WTiO4 [Cmmm], -1% biaxial strain in the (010) plane | DFT-PBE | lattice constant a: 6.618 Å | lattice constant b: 6.954 Å | lattice constant c: 2.846 Å | density: 7.497 g/cm³ | mean distance to the nearest neighbour: 1.980 Å | shortest distance from W to its first shell of neighbours: 1.956 Å
In3GaSe4, ultrathin sheet, biaxially strained in plane by +4% | DFT-PBEsol | electron affinity: 4.81 eV
Pb2BiNbO6 [Amm2], -3% biaxial strain in the (010) plane | RPBE (remark: doubtful: it relaxed to a cell whose proportions differ from the given one's by over 8%) | hole mass (harmonic mean over directions): 0.813 m_e | energy relative to the unstrained cell: 7.909 meV/atom | mean in-plane stress, positive in tension: -2.266 GPa
FeSi-type PtAl | MACE-MPA-0 (machine-learned potential) | volume: 14.7 Å³ per atom
Mg2PbSiP4 [I-4], at a pressure of 10 GPa | HSE06@PBE | calculated smallest direct gap: 2.327 eV
MnCoNi6 [P4/mmm], +2% strain applied along the [001] axis | DFT-PBEsol | mean transverse strain: -0.703 %
scandium tantalate [P-4m2] | DFT-PBE | volume: 10.8 Å³ per atom
MgZnO2 [R-3m], -2% strain applied along the [1-100] axis | DFT-PBEsol | lattice constant c: 14.69 Å | density: 5.343 g/cm³ | mean distance to the nearest neighbour: 2.082 Å | shortest distance from O to its first shell of neighbours: 2.075 Å | longest distance from O to its first shell of neighbours: 2.153 Å | mean transverse strain: 0.566 %